Simulation summary

We ran PBEsol on the (11-20) face of MgSnN2 (magnesium tin nitride) (space group R3m) (5.1 Å thick film) and found that its VBM depth below vacuum is 4.96 eV.